DFT results

We ran r2SCAN meta-GGA on Li3Mg8Si4 (space group Pm-3m) and found that its computed band gap is 0.00 eV. When GaSe (space group C2/m) is calculated with HSE06+D3, the computed band gap is 2.38 eV. Experimentally, GaSe (phase not stated) has a band gap of 2.02 eV (298 K). When KNaWO4 (space group I-4) is calculated with HSE06 hybrid DFT, the computed band gap is 6.37 eV. We ran r2SCAN meta-GGA on YbGa (space group Pm-3m) and found that its computed band gap is 0.00 eV. When Th3SbN3F3 (space group R3m) is calculated with HSE06 hybrid DFT, the computed band gap is 1.24 eV. We ran HSE06 hybrid DFT on NaSr2YSe4 (space group Cmmm) and found that its computed band gap is 2.92 eV. When LiAs2O3Cl (space group Cm) is calculated with HSE06 hybrid DFT, the computed band gap is 4.90 eV. We ran r²SCANh on RbInSe2 (space group I-42d) and found that its computed band gap is 2.36 eV. We ran HSE06 hybrid DFT on V2O5 (space group I213) and found that its computed band gap is 4.38 eV. As measured, V2O5 (Pmmn) has a band gap of 2.3 eV. When Ra2BiI (space group R-3m) is calculated with HSE06 hybrid DFT, the computed band gap is 1.44 eV. When MnRhTe (space group F-43m) is calculated with r²SCAN+rVV10, the computed band gap is 0.00 eV. When CsSrBi (space group P4/nmm) (start: HSE06) is calculated with GW (G0W0 from HSE06), the computed band gap is 1.94 eV. We ran HSE06 hybrid DFT on C2N2S2 (space group C2) and found that its computed band gap is 2.94 eV. When Li3La3Bi4 (space group I-43d) is calculated with r2SCAN meta-GGA, the computed band gap is 0.50 eV. When Tl3FeF6 (space group P21/c) is calculated with r²SCAN+rVV10, the computed band gap is 2.30 eV. When CsBa3GeCl3 (space group Pmmm) is calculated with HSEsol, the computed band gap is 0.30 eV. When Mn4As2Te (space group I-4m2) is calculated with HSE06 hybrid DFT, the computed band gap is 1.03 eV. When Fr2ZrAs2 (space group Pn-3m) is calculated with HSE06 hybrid DFT, the computed band gap is 0.69 eV. We ran HSE06 hybrid DFT on Be2PF (space group R-3m) and found that its computed band gap is 2.82 eV. We ran HSE06 hybrid DFT on LuHgF3 (space group Pm-3m) and found that its computed band gap is 3.88 eV. We ran HSE06 hybrid DFT on half-Heusler LuPdSb and found that its computed band gap is 0.38 eV. When MnCoB (space group P4/mbm) is calculated with r2SCAN meta-GGA, the computed band gap is 0.00 eV. When TmNiO3 (space group P21/c) is calculated with r²SCAN+U (remark: 4f levels left out), the computed band gap is 0.44 eV. We ran DD-r²SCANH with spin-orbit coupling on Sr2ClF3 (space group P-3m1) and found that its computed band gap is 9.73 eV.